Q: What does r2SCAN+U give for FeZnLa2O6 (space group R-3) (remark: without LO-TO splitting)?
A: The highest Γ-point phonon frequency is 627 1/cm.

Q: What does r2SCAN give for rhombohedral silver bismuth diselenide (remark: without LO-TO splitting)?
A: The highest Γ-point phonon frequency is 156 1/cm.